Calculated properties

r2SCAN+rVV10 predicts that the etch step CF4(g) → CF3 (on 1 Rh) + F (on 3 Rh) (CF4 breaking its C-F bond) on clean Rh(111) slab (0.99 nm² slab cell) (remark: r2SCAN+rVV10's magnetism here may be an artefact) has a q<sub>Bader</sub>(C, reacting atom) at the TS of 2.16 e and a q<sub>Bader</sub>(F, reacting atom) at the TS of -0.64 e.